r2SCAN predicts that ordered Hf₀.₅Ti₀.₅As(0001) in P6₃mc, No. 186 (terminated by a half-occupied layer of As over Ti) has an E_vac − EF of 5.0 eV.
r2SCAN predicts that V₄SiSb₂(1 0 1) in I4/mcm, No. 140 (terminated by V over Sb) has an E_vac − EF of 4.2 eV.
r2SCAN predicts that W5Si3-type Cr₅Si₃(1 1 0) (terminated by a half-occupied layer of Si over 2 Cr) has an E_vac − EF of 4.8 eV.
r2SCAN predicts that Zr₆ON(0001) in R32, No. 155 (terminated by O over 3 Zr and N) has an E_vac − EF of 3.8 eV.
r2SCAN gives MgRh₆As₄(10-11) in P-6m2, No. 187 (terminated by As over 2 Rh) an E_vac − EF of 4.8 eV.
r2SCAN gives Sr₂Mn₃Bi₂O₂(1 1 2) in I4/mmm, No. 139 (terminated by 3 Mn over Sr) an E_vac − EF of 4.0 eV.
r2SCAN predicts that SrGaAl(0001) in P-6m2, No. 187 (terminated by GaAl over Sr) has an E_vac − EF of 4.6 eV.
r2SCAN predicts that RbMg₄Mn₆O₁₅(1 1 0) in Im-3m, No. 229 (terminated by RbMg₂O₃ over 2 Mn) has an E_vac − EF of 2.7 eV.
r2SCAN predicts that Fe₅Al₂Si(1 0 1) in I4/mmm, No. 139 (terminated by Fe over Si) has an E_vac − EF of 4.0 eV.
r2SCAN gives cubic Laves phase CaNi₂(1 0 0) (terminated by a half-occupied layer of Ni over Ca) an E_vac − EF of 3.1 eV.
r2SCAN predicts that Ti₂Mo₂Ru(0 0 1) in I4/mmm, No. 139 (terminated by Ti over Ru) has an E_vac − EF of 3.9 eV.
r2SCAN gives Sc₂In(10-10) in P6₃/mmc, No. 194 (terminated by ScIn over 2 Sc) an E_vac − EF of 3.8 eV.
r2SCAN gives Ti₃ZnO(0 1 0) in Cmcm, No. 63 (terminated by 2 Zn over 2 Ti) an E_vac − EF of 4.1 eV.
r2SCAN gives Ti₂Ru₃As₂(10-11) in R3m, No. 160 (terminated by Ti over Ru, As, Ru, Ti and Ru) an E_vac − EF of 3.3 eV.
r2SCAN gives ordered Mn₂Ga₀.₅Al₀.₅(1 -1 0) in P-1, No. 2 (terminated by GaAl over 2 Mn) an E_vac − EF of 4.4 eV.
r2SCAN gives the (10-11) surface of Ba9Sn3N2 in P-3m1 (ending in half a plane of Ba6N2 over Ba) an E_vac − EF of 2.1 eV.
r2SCAN gives CoP₂(0 0 1) in P2₁/c, No. 14 (terminated by P over P and Co) an E_vac − EF of 5.2 eV.
r2SCAN gives CeCo₃B₂(0001) in P6/mmm, No. 191 (terminated by a half-occupied layer of CeB₂ over 3 Co) an E_vac − EF of 2.7 eV.
r2SCAN gives YIr₆Ge₃Si(20-21) in P-6m2, No. 187 (terminated by IrSi over 3 Ir) an E_vac − EF of 4.9 eV.
r2SCAN gives Cr₄Al₁₁(1 0 0) in P-1, No. 2 (terminated by Al over 2 Al) an E_vac − EF of 4.3 eV.
r2SCAN predicts that Ta₃B₄(0 1 1) in Immm, No. 71 (terminated by B over B and B) has an E_vac − EF of 5.5 eV.
r2SCAN gives HfCuSi(1 0 0) in Pnma, No. 62 (terminated by Hf over Hf) an E_vac − EF of 3.7 eV.
r2SCAN predicts that the (0001) surface of Sr4Mn3Ge3O15 in P63/m (ending in Mn2O4 (out of Mn3O6) over Sr4Ge3O9) has an E_vac − EF of 5.1 eV.
r2SCAN predicts that NiPd₅(1 0 0) in P4/mmm, No. 123 (terminated by NiPd₂ over 3 Pd) has an E_vac − EF of 4.5 eV.